Simulation summary

At the r²SCAN level, Pb6AgBa (space group P4/mmm) shows a calculated Eg of 0.00 eV.